Calculated properties

AgCd2AlS4 in I-42m / r2SCAN / nearest neighbours (Al–S) 2.26 Å / nearest neighbours (Cd–S) 2.54 Å / nearest neighbours (Ag–S) 2.58 Å
YScPtZn in F-43m / r2SCAN / nearest neighbours (Sc–Pt) 2.96 Å / nearest neighbours (Y–Pt) 2.96 Å / nearest neighbours (Y–Zn) 2.96 Å